{"compound": "amorphous indium-zinc oxide (2:1 In:Zn)", "system": "O vacancy holding one H (charge +1)", "method": "r2SCAN", "remark": "not checked against measurements; a learned potential made the glass; without the cell's charged background, about 0.2 eV higher per unit of positive charge; with the core hole its sign may differ; some sites include a lasting rearrangement of the glass", "ΔBE(O 1s) (initial state, with defect minus without for the same atoms, mean over O at r ≤ 4 Å from the defect, 6-site average) [eV]": 0.07, "initial-state ΔE_B(O 1s) (mean for the defect's O neighbors within 4 Å, referenced to the same atoms in the defect-free cell, lowest of 6 sites) [eV]": -0.06, "initial-state chemical shift of the O 1s binding energy (average for neighbouring O atoms up to 4 Å from the defect, relative to their own defect-free values, upper end of the range over 6 sites) [eV]": 0.12}
{"compound": "MeOH adsorbed on amorphous Al2O3 with 7.2 F per nm²", "system": "coverage 0.90 × 10¹⁴ cm⁻², molecular state", "method": "r²SCAN+rVV10", "remark": "one small patch, and a learned potential made the glass; the surface is metastable, as it has a lower form", "shortest bond length between an O atom of the adsorbate and an Al atom of the surface [Å]": 1.93, "largest adsorption-induced change in C-O bond length [Å]": 0.043, "largest adsorption-induced change in C-H bond length [Å]": -0.010, "largest adsorption-induced change in O-H bond length [Å]": 0.004}